First-principles data

1. MnP-type NiSi (Pnma), +0.75% uniaxial strain along [010]: DFT-r2SCAN largest Ni–ligand distance in the first coordination shell 2.696 Å, average Poisson strain -0.308 %